a constant relaxation time in r2SCAN with spin-orbit coupling gives NaGeAs [R3m] (temperature: 900, doping: 20) a thermopower at 900 K for electron doping of 10²⁰ cm⁻³ within the constant scattering time approximation of -247 μV K⁻¹ and a S (p-type, 10²⁰ cm⁻³, 900 K, constant τ) of 249 μV K⁻¹. a constant relaxation time in r2SCAN predicts that wurtzite ZnS (temperature: 900, doping: 20) has a thermopower at 900 K for electron doping of 10²⁰ cm⁻³ within the constant scattering time approximation of -88 μV K⁻¹ and a S (p-type, 10²⁰ cm⁻³, 900 K, constant τ) of 340 μV K⁻¹.